DFT results

| Crystal | Case | Functional | Remark | ¹⁷O a_iso [MHz] | Smallest-magnitude principal value of the ¹⁷O hyperfine tensor [MHz] | Principal ¹⁷O HFCC (middle in magnitude) [MHz] | Principal value of A(¹⁷O) with the largest magnitude [MHz] |
|---|---|---|---|---|---|---|---|
| amorphous In-Ga oxide (In:Ga = 1:5) | O atom (neighbours Ga at 1.86 Å (which has 4 O), Ga at 1.98 Å (5 O), In at 2.17 Å (6 O); 2.86 Å from the defect) at an O vacancy with one H 3.0 Å away (charge 0; as H on metal; the missing O was bonded to 3 Ga; the metals nearest to the vacant site are Ga at 1.6 Å, Ga at 1.8 Å, Ga at 2.2 Å, Ga at 3.5 Å and Ga at 3.5 Å) | r2SCAN | not checked against measurements; a learned potential made the glass; this form is never the stable one in HSE06 | -62.0 | -43.0 | -44.0 | -101 |
| a-InGaZnO4 (low density, 4.75 g/cc) | O atom (neighbours Zn at 1.88 Å (which has 3 O), Zn at 1.95 Å (4 O), In at 2.10 Å (3 O); 4.09 Å from the defect) at an O vacancy holding one H (charge 0; as H on metal; the missing O was bonded to 2 In and 1 Zn; nearest metals In at 2.1 Å, Zn at 2.2 Å, In at 2.4 Å, Ga at 3.1 Å and Ga at 3.8 Å) | LAK on r2SCAN geometries | not checked against measurements; a learned potential made the glass; it may ionize in a larger cell; this form is never the stable one in HSE06 | -98.0 | -85.0 | -86.0 | -125 |